Formula, Space group, System, Functional, Remark, Result
trigonal ordered ZnSe₀.₁₂₅Te₀.₈₇₅, "P3m1, no. 156", "zinc-site aluminum (Al_Zn) (site 5 of 8), 1 out of 24", r2SCAN, "doubtful: the k-mesh, or the interpolation on it, may be too coarse", mean dopant-site bond length (CN = 4) 2.673 Å
VPt3S2Se6, Pm, "sheet, 1 layer", HSE06+D3(BJ), -, net magnetization 0.1 μB/atom
Mg6NiO8, Fm-3m, "neutral Mg interstitial, 30-atom cell", PBEsol+SOC, -, cell spin magnetic moment 2 μ_B; largest on-site spin moment 0.775 μ_B; largest orbital moment magnitude on any atom 0.110 μ_B
orthorhombic AgCNS, -, "silver-site lead (Pb_Ag), 1 out of 8", r2SCAN, -, unit cell dimension a 6.970 Å; unit cell dimension b 11.76 Å; lattice parameter c 4.043 Å; average nearest-neighbor distance at the doped site 2.394 Å; ΔV/V (per-atom volumes) 2.164 %
tetragonal HfFe₂B₂, "I4/mmm, no. 139", "neutral interstitial oxygen atom (Oᵢ), 40-atom supercell, elemental reference states", vdW-DF2, doubtful: it includes the strain energy of another functional's geometry, formation enthalpy 1.4 eV
triclinic AgCu₃In(0 0 1), "P1̄, no. 2", 6.1 Å thick film, r2SCAN, doubtful, "near-Fermi-level density of states (DOS, window half-width ≈ 0.2 eV) 0.366 states/eV per atom"
tetragonal Mg₂SnSiP₄(1 0 0), "I4̄, no. 82", 5.8 Å thick film, r2SCAN, -, ionization potential (IP) 5.2 eV
rhombohedral ScInGaCrO₆, "R3, no. 146", -, PET-OMat-S (machine-learned potential), -, G_VRH 78.56 GPa; isotropic Young's modulus in the Voigt–Reuss–Hill (VRH) scheme 205.1 GPa; elastic stiffness constant C11 297.1 GPa; elastic stiffness constant C12 140.3 GPa; elastic stiffness constant C13 115.8 GPa; elastic stiffness constant C33 251.5 GPa
OsO₂Cl₂, -, "neutral chlorine on the osmium site (Cl_Os) in a sheet, 20-atom supercell, elemental reference states", HSE06, doubtful: it includes the strain energy of another functional's geometry, formation enthalpy 10.4 eV
Ta2S3, P6322, "Nb substituting for Ta (site 1 of 3), 1 in 24", TM, doubtful: it includes the strain energy of another functional's geometry, substitution energy E_sub -0.3 eV
monoclinic Zr₃FeCu(1 0 0), "C2/m, no. 12", 3.9 Å thick film, r2SCAN, -, vacuum work function 2.9 eV
orthorhombic cadmium selenate (CdSeO₄), "Pmn2₁, no. 31", "(1 0 0) surface, 9.9 Å thick film", MACE-MPA-0+D3(BJ) (machine-learned potential), -, specific surface energy 0.6 J m⁻²
tetragonal K₂TiSnO₆, "P4mm, no. 99", "tin-site arsenic (As_Sn), 1 out of 4", PBEsol, doubtful, substitution energy E_sub -1.8 eV
Zn2Cd3HgS4Se2, P1, -, HSE06, -, volume per atom 25 Å3/atom
rhombohedral Co₃AgCu₃(112̄0), "R3m, no. 160", 5.1 Å thick film, PBEsol, -, vacuum work function 4.5 eV
monoclinic Y₈FeGa₂, "C2/m, no. 12", -, r2SCAN, -, ΔE_f -0.2 eV atom⁻¹
ZnGa3Al12, P4/mmm, "neutral Al vacancy (site 2 of 5), 32-atom cell, from the pure elements", r2SCAN+SOC, doubtful, formation enthalpy 0.1 eV
V2Mo2Ge3Si5, Amm2, "Hf substituting for V (next to 3 Ge and 7 Si), 1 in 6", r2SCAN+rVV10, -, substitution energy E_sub 0.4 eV
ScIn4N5, Cm, "Sn substituting for In (site 4 of 4), 1 in 12", PBEsol, -, substitution energy E_sub 0.1 eV
monoclinic In₂Al₃GaSe₆, "Cm, no. 8", -, PET-OMAD-S+D3(BJ) (machine-learned potential), -, bulk modulus 32 GPa
rhombohedral ordered Ba₀.₅Ca₀.₅, "R3̄m, no. 166", "neutral barium on the calcium site (Ba_Ca), 32-site supercell, μ_Ca at the Ca-rich limit", r2SCAN, -, formation enthalpy -0.2 eV
tetragonal ZrVGe(0 0 1), "I4/mmm, no. 139", 21.6 Å thick film, PBEsol+SOC, -, calculated electronic band gap 0.0 eV
rhombohedral MgRh₂Bi₄, "R3̄m, no. 166", -, PBEsol, -, "near-Fermi-level density of states (DOS, window half-width ≈ 0.4 eV) 0.532 states/eV per atom"
galena (lead sulfide), "Fm3̄m, no. 225", "sulfur-site iodine (I_S), 1 out of 16", TPSS, doubtful: it includes the strain energy of another functional's geometry, substitution energy E_sub 1.1 eV